Q: What does r²SCAN+U give for Ba3Cr2ZrO9 (space group C2)?
A: The calculated least direct gap is 0.76 eV.

Q: What does HSE06 give for Ag6RhF12 (space group R-3)?
A: The calculated least direct gap is 0.19 eV.

Task: estimate the HSE06 result for copper(II) aluminate spinel.
Answer: calculated least direct gap 2.93 eV

Task: estimate the HSE06 result for Bi2CuTaO6 (space group P2_1/c).
Answer: calculated least direct gap 2.93 eV, calculated band gap with spin-orbit coupling 2.31 eV and calculated least direct gap with spin-orbit coupling 2.31 eV

Q: What does HSE06 give for Ag6V2O5(AsO4)2 (space group C2/c)?
A: The calculated least direct gap is 2.65 eV and the calculated band gap with spin-orbit coupling is 2.62 eV.

Task: estimate the HSE06 result for Rb3NdV2O8 (space group P-3m1) (remark: 4f levels left out).
Answer: calculated least direct gap 5.06 eV

Task: estimate the HSE06 result for Rb2KMnO4 (space group Imm2).
Answer: calculated least direct gap 3.67 eV

Task: estimate the HSE06 result for Cu2BeGeTe4 (space group I-4).
Answer: calculated least direct gap 1.03 eV, calculated band gap with spin-orbit coupling 0.47 eV and calculated least direct gap with spin-orbit coupling 0.79 eV

Task: estimate the HSE06 result for Rb3K2AgBr6 (space group C2/m).
Answer: calculated least direct gap 4.40 eV and calculated band gap with spin-orbit coupling 4.33 eV

Q: What does HSE06 give for LiAcNH (space group P4/nmm)?
A: The calculated least direct gap is 1.85 eV, the calculated band gap with spin-orbit coupling is 1.20 eV and the calculated least direct gap with spin-orbit coupling is 1.60 eV.

Q: What does r²SCAN+rVV10 give for SrTeSe2 (space group Pm)?
A: The calculated least direct gap is 0.81 eV and the calculated band gap with spin-orbit coupling is 0.47 eV.

Q: What does HSE06 give for C22H24O2 (space group P-1)?
A: The calculated least direct gap is 3.31 eV and the calculated band gap with spin-orbit coupling is 3.30 eV.